Calculations on the transition state in the aqueous oxidation of the Ge-H bond of GeH(GeH3)2-H (a cluster model of germanium) by H2O2 (6 further explicit waters, etchant at 1 mol/L, one-step oxidation; at this point: Ge-O forms, H-O forms, Ge-H breaks, O-O breaks and H transfer) with B3LYP-D4/C-PCM yield a germanium–hydrogen separation along the bond to the leaving group of 1.666 Å, a magnitude of the imaginary vibrational frequency of 862 cm⁻¹, a Ge-O distance (forming bond) of 2.943 Å and an attack angle relative to the bond to the leaving group of 9 degrees.

Calculations on Sn6 supported on H-capped Si(111), with a single H atom per top-layer Si atom (unreacted adsorbed state) with HSE06+D3(BJ)//r²SCAN+rVV10 (remark: the same calculation in r2SCAN+rVV10 missed its lab check; the flat form isn't level) yield an energy of the heaped or upright form less the flat-lying form of -1.24 eV.

Calculations on gaseous GaMe2Et (name: ethyldimethylgallium) with PBE0-D3(BJ)//ωB97X-D3(BJ) yield a vertical ionization potential of 8.88 eV.

Calculations on the aqueous cleavage of the Si-O bond of Si(OSi(OH)3)F2-OSi(OH)3 (a cluster model of SiO2) by F⁻ (explicit solvation by 3 further H2O, 1 mol dm⁻³ etchant, by an associative mechanism) with PBE0-D3(BJ)/SMD//B3LYP-D4 (remark: this method missed its lab check) yield a Gibbs free energy of the reactant complex relative to the separated reactants at 25 °C of -15.2 kJ mol⁻¹, a ΔG_TS1 relative to the sum of the isolated reactants (Si–F bond making, T = 25 °C) of 5.0 kJ mol⁻¹, a G_rel of the 1st intermediate (adduct, T = 25 °C, referenced to separated reactants) of -14.7 kJ mol⁻¹, a ΔG‡(TS2) with respect to the separated reactants for Si–O bond formation at 25 °C of 19.5 kJ mol⁻¹, a second-intermediate free energy referenced to the free reactants (adduct, 25 °C) of 13.5 kJ mol⁻¹ and a Gibbs free energy of TS3 (2 H transfers) relative to the separated reactants at 25 °C of 39.4 kJ mol⁻¹.

With r²SCAN on HSE06 geometries, we obtain for the point defect Au_Si in alpha-quartz silica (charge +1, spin 1, about C1 symmetry, nucleus: O with 2 Si at 1.59 to 1.63 Å, 4.06 Å from the atom with the most spin) a ¹⁷O quadrupole coupling constant of -4.39 MHz and a Voronoi spin population of the atom of 0.066 electrons.

With r²SCAN+rVV10, we obtain for polar orthorhombic (Pca21) ZrO2 (clamped to the polar phase's (001) plane at -3% biaxial strain, in its own lowest orientation) a mean Zr charge state from Bader partitioning, positive for electron loss of 2.69 e and a mean O charge state from Bader partitioning, positive for electron loss of -1.34 e.

With r²SCAN+rVV10//rev-vdW-DF2, we obtain for the reaction MoH2(EtCp)2(g) + 28/3 O3(g) → Mo(s) + 14 CO2(g) + 10 H2(g) (remark: this method missed its lab check, putting depositions too far uphill) a reaction energy (electronic) of -69.55 eV, a reaction Gibbs energy at 200 °C with all gaseous species at partial pressures of 1 bar of -79.05 eV, a reaction Gibbs energy at 300 °C with all gaseous species at partial pressures of 1 bar of -80.77 eV and a reaction Gibbs energy at 400 °C with all gaseous species at partial pressures of 1 bar of -82.50 eV.

Calculations on an O atom (bonded to 1 Ga and 2 Zn at 1.77 to 1.94 Å) in low-density a-InGaZnO₄ (ρ = 5.53 g/cm³) (quenched structure 4, no defects) with DFT (r2SCAN) (remark: such values missed their lab check; a learned potential made the glass; the sign means little, as η is near 1) yield a C_Q(¹⁷O) of 5.36 MHz and an EFG asymmetry parameter η of 0.95.

Calculations on the point defect N_O in c-indium(III) oxide (charge state q = 0, spin S = 1/2, defect density 1×10²⁰ cm⁻³) with PBEsol (partly with r²SCAN force constants) + T-matrix and Boltzmann transport (remark: the same calculation in r2SCAN missed its lab check; leaves out scattering by the defect's spin or reorientation) yield a suppression of the phonon thermal conductivity at 300 K of 7.4 % and a defect contribution to the thermal resistivity at 300 K of 6.3 m K/kW.

Calculations on PhSH adsorbed on TiN(111), with a full layer of O in the places of the next N (coverage 1.08 × 10¹⁴ cm⁻², molecular state) with vdW-DF2 (remark: not checked against measurements; the slab relaxes otherwise than in r2SCAN+rVV10; an idealized termination) yield a binding energy to the surface (negative if bound) of -1.00 eV.

With PBEsol ΔSCF on r²SCAN+rVV10 geometries, we obtain for a C atom (in C2H5Zn; bonded to 3 H and C) of reacted ZnEt2 (split into C2H5Zn (on Ir) and C2H5 (on Ir)) on uncovered (111) face of iridium (surface coverage 0.98 nm⁻²) (remark: not checked against measurements; other products may be lower) a shift in carbon 1s binding energy from that of C bonded to 3 H and C in diethylzinc (DEZ) vapor, once the pre-adsorption surface work function is added of -1.04 eV.

With rev-vdW-DF2//r²SCAN+rVV10, we obtain for the reaction MoCl5 → MoCl4* + Cl* at a full inhibitor layer of trimethylamine (bound by NMe3 → C3H8N* + ½ H2; 3.4 per nm²), less one molecule per cell, on clean (110) facet of W (lateral cell area: 1.48 nm²) (remark: not checked against measurements; other bonds change too) a reaction energy with the products still adsorbed, referenced to the separated reactants of -5.27 eV.

With RPBE//rev-vdW-DF2, we obtain for HCOO* on Ru(0001) at an EtCp precoverage of 1.9 nm⁻² (simulation cell of 1.59 nm² in the surface plane) (remark: the same calculation in rev-vdW-DF2 missed its lab check on clean surfaces; the clean surface's cell may differ in width) an E_ads − E_ads(clean surface), positive if weaker of 0.13 eV.

With binary-encounter-Bethe (BEB) theory on Hartree-Fock orbitals with an ωB97M-V threshold, we obtain for gaseous Nb(OH)3 (name: trihydroxoniobium) (remark: not checked against measurements; Hartree-Fock's electronic state may differ from DFT's; a ground state's spin is unsure) a σ_ion (total, electron impact, 8 eV) of 0.538 Å², a σ_ion (total, electron impact, 10 eV) of 1.18 Å², a σ_ion (total, electron impact, 12 eV) of 1.71 Å², a σ_ion (total, electron impact, 15 eV) of 2.57 Å², a σ_ion (total, electron impact, 20 eV) of 4.51 Å² and a σ_ion (total, electron impact, 30 eV) of 7.40 Å².

Calculations on an O atom (neighbours Ga at 1.87 Å (which has 4 O), Zn at 1.96 Å (4 O), In at 2.20 Å (5 O); H at 2.24 Å; 2.24 Å from the defect) at an O vacancy holding two H (charge +1; as two H on metals; the missing O was bonded to 1 In, 1 Ga and 1 Zn; nearest metals Zn at 1.7 Å, Ga at 2.0 Å, In at 2.3 Å, Ga at 2.8 Å and Zn at 3.6 Å) in amorphous In-Ga-Zn oxide (In:Ga:Zn = 2:1:1) with DFT (r2SCAN) (remark: a learned potential made the glass; the structure isn't a minimum in HSE06; this form is never the stable one in HSE06) yield an isotropic ¹⁷O hyperfine constant a_iso of -24.5 MHz, a smallest-magnitude principal value of the ¹⁷O hyperfine tensor of -6.7 MHz, an intermediate-magnitude principal value of the ¹⁷O hyperfine tensor of -6.9 MHz and a ¹⁷O HFC tensor principal value of greatest magnitude of -60.0 MHz.

With PBEsol (partly with r²SCAN force constants) + T-matrix and Boltzmann transport, we obtain for the point defect O_As in cubic boron arsenide (1×10²⁰ cm⁻³ defects in the +1 charge state, O displaced from the lattice site on relaxation, without phonon–carrier scattering) (remark: the same calculation in r2SCAN missed its lab check on dopants that give free carriers; from a small supercell, whose images affect the defect strongly) a phonon thermal conductivity kph at 300 K for a Casimir length of 20 nm of 14.8 W/(m K), a phonon thermal conductivity kph at 300 K for a Casimir length of 100 nm of 30.2 W/(m K) and a phonon thermal conductivity kph at 300 K for a Casimir length of 1000 nm of 48.7 W/(m K).

With DD-r²SCAN, we obtain for the (La_Hf–Hᵢ) defect complex in monoclinic hafnia [P2₁/c] (spin-polarized, total moment 2 μB at charge state +2 and 1 μB at charge state +1) (remark: the same atoms are lower as another defect; the host also self-traps holes; from an extrapolated curve; such barriers missed their lab check, and real ones can be far lower) a classical barrier to hole trapping by the defect in charge state +1, from configuration-coordinate curves of 0.04 eV and a Marcus hole-capture barrier, q = +1 of 0.05 eV.

Calculations on the gas-phase dissociation SbH2(SiH3) → SbH(SiH3) + H with ωB97M-V//ωB97X-D3(BJ) (remark: not checked against measurements) yield a bond dissociation energy (BDE) at 0 K of 2.75 eV.

Calculations on N on O's site in amorphous In-Ga oxide (In:Ga = 1:1) (at an O site originally bonded to Ga at 1.84 Å, Ga at 1.85 Å, In at 2.18 Å) with HISS (remark: a learned potential made the glass; not checked against measurements, and a related check on crystals missed; a single hole may be bound too weakly; one site in one model) yield an Ec − ε(+1/0) of 2.14 eV, an Ec − ε(0/-1) of 1.32 eV, an ε(+1/0) − Ev of 1.37 eV and an ε(0/-1) − Ev of 2.19 eV.

Calculations on the gas-phase reaction BH2(SiH3) → BH + SiH4 with ωB97M(2)//PBE0-D3(BJ) (remark: not checked against measurements) yield a reaction enthalpy change, ΔH_rxn (298 K) of 323.1 kJ mol⁻¹.

Calculations on initially bare α-Al2O3(0001), after replacing 0.7 O per nm² by 2 F each (1.37 nm² cell) with HSE06//r²SCAN+rVV10 yield an E_HOMO of the slab (vs. vacuum level) of -7.81 eV and a conduction band edge position of the slab vs. vacuum of -1.72 eV.

With r²SCAN+rVV10, we obtain for In_3 on clean GaN(101̄0) (unreacted adsorbed state) (remark: this method missed its lab check) an energy of the heaped or upright form less the flat-lying form of 1.13 eV.

Calculations on the complex of Pt(CH₂CHCH₂)(SiH₃) with CH₃CHCH₂ resulting from gas-phase silyl group transfer between Pt(CH₂CHCH₂)₂ and SiH₄ (singlet spin state) with ωB97M-V//ωB97X-D3(BJ) (remark: not checked against measurements) yield a H − H(separated reactants) at 298 K of -113.2 kJ mol⁻¹.

Calculations on diffusion of the Cu vacancy along the (101)[010] symmetric tilt grain boundary in θ-CuAl2 with RPBE (remark: not checked against measurements; a lower structure of the clean boundary exists) yield an energy barrier to migration along [010] of 0.89 eV, an energy barrier to migration along [1̄01] of 0.89 eV, a lowest activation energy for migration along the boundary minus that in the bulk of 0.23 eV and a migration barrier in the easiest direction minus the bulk's, plus the segregation energy of 0.15 eV.